Simulation summary

## amorphous InGaZnO4 (cooled at 270 K/ps), O atom (bonded to 2 In, 1 Ga and 1 Zn; to 1 In, 1 Ga and 2 Zn without the defect; 2.00 Å from the defect) at an O vacancy holding one H (charge +1; as H on metal; the missing O was bonded to 1 In and 2 Zn; nearest metals Zn at 1.8 Å, In at 2.2 Å, Zn at 2.3 Å, In at 2.8 Å and Ga at 3.1 Å)
LAK on r2SCAN geometries results
remark: such values missed their lab check; a learned potential made the glass; includes a lasting rearrangement of the glass
oxygen-17 quadrupolar coupling C_Q: -2.40 MHz